Computed values

HfO₂ (space group Pca2₁), W dopant on a Hf site, total magnetic moment 0 μB for q = +2 and 1 μB for q = +1
functional: DD-r2SCAN
remark: such values missed their lab check
luminescence band width at 0 K for capture of an electron by the defect with charge +2: 0.52 eV
spectral width of the emission at T = 0 K (h⁺ capture, initial q = +1): 0.52 eV